Computed values

We ran r²SCAN on a (10-11) thin film of Fe3AlGe (about 8 Å thick (on the ordered crystal's own axes), with Ga for the outermost Al) (remark: doubtful) and found that its work function Φ is 4.70 eV.
When orthorhombic Li4CuNCl2 (010) in #71 (14.7 Å film) is calculated with EV93, the work function Φ is 1.77 eV.
We ran LDA on rhombohedral HfZr2N (11-20) in #166 (6.4 Å film) and found that its work function Φ is 2.72 eV.
When orthorhombic YB2C (100) in #55 (13.4 Å film) is calculated with r²SCAN, the work function Φ is 2.97 eV.
We ran GGA-PBEsol on the (110) surface of Zr2PdAl in P4/mmm (4.2 Å film) and found that its work function Φ is 3.81 eV.
When the (001) surface of ScHf4N4 in I4/m (6.7 Å film) is calculated with GGA-PBEsol, the work function Φ is 2.52 eV.
We ran HSE on orthorhombic RuFeSi (100) in #63 (7.6 Å film) (remark: doubtful) and found that its work function Φ is 5.14 eV.
We ran HSEsol on a (110) film of Y5RuCu4 (about 7 Å thick, with Au for the outermost Cu) and found that its work function Φ is 3.57 eV.
We ran r²SCAN on cubic BaIr2 (001) in #212 (10.0 Å film) and found that its work function Φ is 3.33 eV.
When a (010) thin film of Y2Ni2Sn (about 11 Å thick, with Au for the outermost Ni) is calculated with r²SCAN, the work function Φ is 4.10 eV.
When tetragonal V5W2Cr (100) in #139 (6.3 Å film) is calculated with r²SCAN, the work function Φ is 4.92 eV.
When tetragonal AgCu2 (110) in #139 (9.6 Å film) is calculated with GGA-PBEsol, the work function Φ is 4.49 eV.
We ran HSE on monoclinic CoCu2Al4 (110) in #12 (7.9 Å film) and found that its work function Φ is 4.33 eV.
When hexagonal WRu5 (10-10) in #189 (4.1 Å film) is calculated with HSE12s, the work function Φ is 4.38 eV.
When orthorhombic Y2Sb (110) in #62 (7.6 Å film) is calculated with GGA-PBEsol, the work function Φ is 3.27 eV.
When tetragonal YZr4N4 (001) in #87 (6.8 Å film) is calculated with HISS, the work function Φ is 2.10 eV.
We ran GGA-PBEsol on orthorhombic TiCoAl4 (010) in #38 (5.9 Å film) and found that its work function Φ is 4.29 eV.
When the (11-20) surface of MoRu2Co in P-6m2 (4.0 Å film) is calculated with HSE, the work function Φ is 4.06 eV.
We ran GGA-PBEsol on rhombohedral BaSrPtGe (11-20) in #160 (4.4 Å film) and found that its work function Φ is 2.82 eV.
When the (10-10) surface of La3RhPt2Sn3 in P-62m (13.1 Å film) is calculated with GGA-PBEsol, the work function Φ is 2.85 eV.
We ran GGA-PBEsol on monoclinic FeAsSe (001) in #14 (10.8 Å film) and found that its work function Φ is 4.95 eV.
When tetragonal Ru4IrNiAl4 (110) in #99 (8.3 Å film) is calculated with HSE, the work function Φ is 4.93 eV.
We ran WC on trigonal RhGe4 (10-10) in #152 (3.6 Å film) and found that its work function Φ is 4.57 eV.
When tetragonal YHfIr2 (110) in #123 (9.1 Å film) is calculated with LDA, the work function Φ is 4.09 eV.